Simulation summary

r2SCAN with half a core hole gives an O atom (neighbours Zn at 1.96 Å (which has 4 O), Zn at 1.99 Å (4 O), In at 2.05 Å (5 O); 3.53 Å from the defect) at an O vacancy (charge 0; the missing O was bonded to 2 In and 1 Ga; nearest metals Ga at 1.5 Å, In at 1.8 Å, Zn at 3.2 Å, In at 3.3 Å and Zn at 3.4 Å) in In-Ga-Zn oxide (amorphous, 5:1:6 metal atomic ratio) (broadened by 1 eV, energy scale aligned to the experimental peak of ZnO) (remark: such values missed their lab check; a learned potential made the glass; includes a lasting rearrangement of the glass) an E_peak (O K-edge XAS, peak 5 of 5) of 544.8 eV.
LAK with a full core hole on r2SCAN geometries predicts that an O atom (neighbours Ga at 1.83 Å (which has 4 O), Zn at 1.98 Å (5 O), In at 2.04 Å (5 O)) in InGaZnO4 with an amorphous structure (melt-quench model no. 3, without defects, 1 eV smearing, energy calibration from the experimental ZnO peak position) (remark: such values missed their lab check; a learned potential made the glass) has an E_peak (O K-edge XAS, peak 5 of 5) of 546.5 eV.